clean Si(001)-2×1 covered by a two-atomic-layer Ge overlayer, neutral Pb atom on Si's site, surface supercell of 2.36 nm² by r²SCAN+rVV10 (remark: this method missed its lab check) -> E(layer 3, between dimer rows) − E(layer 9) -0.40 eV, fourth-layer segregation energy between the dimer rows, referenced to the ninth layer, negative if favourable -0.23 eV, segregation energy from layer 9 to layer 4 (beneath a dimer row), negative if favorable -0.02 eV, segregation energy from layer 9 to layer 6, negative if favorable -0.04 eV